MgOs₃B₄ (No. 63), mobile holes (h⁺) / r2SCAN+SOC (remark: The undoped crystal's own electrons and holes change the coefficient by 10 μV/K or more up to 10²¹ per cm³ at 300 K, up to 10²¹ at 600 K and up to 10²¹ at 900 K, and the second set's often at heavier doping and lower temperature too. Those values, of which some even have their sign reversed, hang on the overlap, and on giving electrons and holes the same relaxation time. r2SCAN can close a real gap. HSE06 gives these bands no gap) / Seebeck coefficient α for a doping density of 1e+20/cm³ at room temperature: 1 μV K⁻¹ / Seebeck coefficient α for a doping density of 1e+21/cm³ at room temperature: -3 μV K⁻¹
zirconium diphosphide (No. 62), conduction electrons / r2SCAN+SOC (remark: The undoped crystal's own electrons and holes change the coefficient by 10 μV/K or more up to 10²¹ per cm³ at 300 K, up to 10²¹ at 600 K and up to 10²¹ at 900 K, and the second set's often at heavier doping and lower temperature too. Those values hang on the overlap, and on giving electrons and holes the same relaxation time. r2SCAN can close a real gap. HSE06 gives these bands no gap) / Seebeck coefficient α for a doping density of 1e+18/cm³ at room temperature: -2 μV K⁻¹ / Seebeck coefficient α for a doping density of 1e+19/cm³ at room temperature: -2 μV K⁻¹ / Seebeck coefficient α for a doping density of 1e+20/cm³ at room temperature: -2 μV K⁻¹
Sn2Sb2Te5 (P-3m1), holes / r2SCAN+SOC (remark: The undoped crystal's own electrons and holes change the coefficient by 10 μV/K or more up to 10¹⁹ per cm³ at 300 K, up to 10²⁰ at 600 K and up to 10²⁰ at 900 K, and the second set's often at heavier doping and lower temperature too. Those values hang on the overlap, and on giving electrons and holes the same relaxation time. r2SCAN can close a real gap) / Seebeck coefficient α for a doping density of 1e+21/cm³ at room temperature: 9 μV K⁻¹
Na₆Ge₂S₇ (No. 15), conduction electrons / r2SCAN+SOC / Seebeck coefficient α for a doping density of 1e+21/cm³ at room temperature: 8 μV K⁻¹
ZnS (P3m1), holes / r2SCAN+SOC / Seebeck coefficient α for a doping density of 1e+18/cm³ at room temperature: 565 μV K⁻¹ / Seebeck coefficient α for a doping density of 1e+19/cm³ at room temperature: 369 μV K⁻¹ / Seebeck coefficient α for a doping density of 1e+20/cm³ at room temperature: 191 μV K⁻¹ / Seebeck coefficient α for a doping density of 1e+21/cm³ at room temperature: 65 μV K⁻¹
Lu3ScO6 (R-3), holes / HSE06+SOC / Seebeck coefficient α for a doping density of 1e+18/cm³ at room temperature: 726 μV K⁻¹ / Seebeck coefficient α for a doping density of 1e+19/cm³ at room temperature: 528 μV K⁻¹ / Seebeck coefficient α for a doping density of 1e+20/cm³ at room temperature: 334 μV K⁻¹ / Seebeck coefficient α for a doping density of 1e+21/cm³ at room temperature: 161 μV K⁻¹
eta-TiNi3 (P63/mmc), electrons / r2SCAN+SOC (remark: The undoped crystal's own electrons and holes change the coefficient by 10 μV/K or more up to 10²¹ per cm³ at 300 K, up to 10²¹ at 600 K and up to 10²¹ at 900 K, and the second set's often at heavier doping and lower temperature too. Those values, of which some even have their sign reversed, hang on the overlap, and on giving electrons and holes the same relaxation time) / Seebeck coefficient α for a doping density of 1e+20/cm³ at room temperature: -3 μV K⁻¹ / Seebeck coefficient α for a doping density of 1e+21/cm³ at room temperature: -3 μV K⁻¹
Hg₂GeSiAs₄ (No. 82), conduction electrons / HSE06+SOC / Seebeck coefficient α for a doping density of 1e+18/cm³ at room temperature: -72 μV K⁻¹ / Seebeck coefficient α for a doping density of 1e+19/cm³ at room temperature: -30 μV K⁻¹
SrIn₂Se₂S₂ (No. 66), conduction electrons / HSE06+SOC / Seebeck coefficient α for a doping density of 1e+21/cm³ at room temperature: -29 μV K⁻¹
copper gallium telluride (No. 156), conduction electrons / HSE06+SOC / Seebeck coefficient α for a doping density of 1e+18/cm³ at room temperature: -26 μV K⁻¹ / Seebeck coefficient α for a doping density of 1e+19/cm³ at room temperature: -39 μV K⁻¹ / Seebeck coefficient α for a doping density of 1e+20/cm³ at room temperature: -61 μV K⁻¹ / Seebeck coefficient α for a doping density of 1e+21/cm³ at room temperature: -43 μV K⁻¹
sodium tetrachlorogallate (No. 19), conduction electrons / r2SCAN+SOC / Seebeck coefficient α for a doping density of 1e+21/cm³ at room temperature: -12 μV K⁻¹
SrY₂Si₂S₈ (No. 9), mobile holes (h⁺) / HSE06+SOC (remark: The holes are so heavy that they may hop rather than move in bands, which the calculation assumes) / Seebeck coefficient α for a doping density of 1e+21/cm³ at room temperature: 101 μV K⁻¹